Simulation summary

[r2SCAN] Ca₄ZnSn₂ intermetallic (R-3m), (01-12) surface plane, a half layer of Zn termination above 2 Ca: direction-averaged surface stress (tensile positive) = 0.8 N/m
[r2SCAN] bismuth gallium oxide (Bi₂GaO₅) (C2/c), (001) surface plane, Ga termination above O: direction-averaged surface stress (tensile positive) = -0.4 N/m
[r²SCAN+rVV10] In₄Se₃S₂(100) surface (C2/m), In termination above Se: direction-averaged surface stress (tensile positive) = 0.2 N/m
[r2SCAN] FePt2Cu (P4/mmm), (111) surface, ending in FePt2Cu over FePt2Cu: direction-averaged surface stress (tensile positive) = 3.0 N/m
[r2SCAN] barium ruthenium oxide (Ba₃Ru₂O₇) (I4/mmm), (001) surface plane, O termination above Ba: direction-averaged surface stress (tensile positive) = 1.2 N/m
[r2SCAN] TmMo₆Se₈ Chevrel phase(10-11) surface, a half layer of Tm termination above Se: direction-averaged surface stress (tensile positive) = -1.5 N/m
[r2SCAN] gadolinium cobalt germanide (Gd₂CoGe₂) (C2/m), (20-1) surface plane, Gd termination above GdGe: direction-averaged surface stress (tensile positive) = 1.0 N/m
[r2SCAN] titanium copper germanide (TiCuGe₂) (P4/nmm), (100) surface plane, TiCuGe₂ termination above TiCuGe₂: direction-averaged surface stress (tensile positive) = 1.5 N/m